Formula; Space group; Theory; Result
AlPd3Ca2; R-3m, rhombohedral; MS-B86bl; computed energy gap 0.00 eV
ScCdSe2; P4/mmm, tetragonal; PET-OMat-S (machine-learned potential); bulk elastic modulus 61 GPa